Simulation summary

non-crystalline In–Ga–Zn oxide with [In]:[Ga]:[Zn] = 1:3:6, O atom (bonded to 1 In and 3 Zn; 3.81 Å from the defect) at an O vacancy holding two H (charge +2; as one H on metal and a hydroxyl; the missing O was bonded to 1 In, 1 Ga and 2 Zn; nearest metals Ga at 1.9 Å, Zn at 2.0 Å, Zn at 2.2 Å, In at 3.1 Å and Ga at 3.5 Å)
functional: DFT (r2SCAN)
remark: such values missed their lab check; a learned potential made the glass
quadrupole coupling C_Q of ¹⁷O: -2.52 MHz
field-gradient asymmetry η: 0.40

a-InGaZnO4 cooled at a rate of 270 × 10¹² K/s, O atom (neighbours Ga at 1.78 Å (which has 4 O), Ga at 1.79 Å (4 O); 3.39 Å from the defect) at interstitial H (charge -1; as H on metal; nearest metals Zn at 1.6 Å, Zn at 1.8 Å, In at 2.7 Å, Zn at 3.2 Å and Zn at 3.6 Å)
functional: DFT (r2SCAN)
remark: such values missed their lab check; a learned potential made the glass; the structure isn't a minimum in HSE06; usually not the lowest form at this charge
quadrupole coupling C_Q of ¹⁷O: -5.68 MHz
field-gradient asymmetry η: 0.48